| crystal | system | theory | remark | oxygen–hydrogen bond length [Å] | oxygen–hafnium bond length [Å] |
|---|---|---|---|---|---|
| surface-hydroxylated m-HfO2(-111) (2.3 OH_t and 2.3 OH_br per nm²) | surface O atom (bonded to 2 H and Hf; 0.2 Å above the adsorbate-free surface's top heavy atom) beside intact adsorbed TiI4, adsorbed at an areal density of 0.76/nm² | r²SCAN+rVV10 | a bond of the surface opens | 0.97 | 2.25 |